Calculated properties

| crystal | symmetry | method | result |
|---|---|---|---|
| Pd$_{5}$Cu$_{3}$ | Fmmm, No. 69 | r²SCAN | mean Bader charge (Pd) -0.16 e; mean Bader charge (Cu) 0.27 e |
| LaMg6Ni6 | Immm | r²SCAN | mean Bader charge (La) 1.06 e; mean Bader charge (Mg) 1.41 e; mean Bader charge (Ni) -1.59 e |